Computed values

amorphous InGaO_x (In/Ga = 1/5), H atom (neighbours Ga at 1.74 Å (which has 4 O), Ga at 1.77 Å (4 O); nearest O at 2.41 and 2.42 Å) at an O vacancy with two H 4.2 and 7.2 Å away (charge +2; as one H on metal and a hydroxyl; the missing O was bonded to 3 Ga; the metals nearest to the vacant site are Ga at 1.9 Å, Ga at 2.2 Å, Ga at 2.3 Å, Ga at 3.0 Å and Ga at 3.0 Å)
functional: LAK on r²SCAN geometries
remark: such values missed their lab check, which had only other elements; a learned potential made the glass
²H quadrupolar coupling constant (C_Q): -0.042 MHz
quadrupolar asymmetry: 0.89

amorphous InGaO_x (In/Ga = 3/1), H atom (of a hydroxyl; nearest O at 0.972 and 2.05 Å; its O has In at 2.19 Å (which has 5 O), In at 2.21 Å (6 O)) at interstitial H (charge +1; as a hydroxyl; nearest metals In at 2.4 Å, In at 2.6 Å, Ga at 2.8 Å, In at 2.8 Å and In at 3.0 Å)
functional: LAK on r²SCAN geometries
remark: such values missed their lab check, which had only other elements; a learned potential made the glass; includes a lasting rearrangement of the glass
²H quadrupolar coupling constant (C_Q): 0.277 MHz
quadrupolar asymmetry: 0.04